Calculated properties

Calculations on RaBa2Cl6 [P-62m] with r2SCAN+rVV10 yield a cell volume per atom of 29.7 A^3/atom.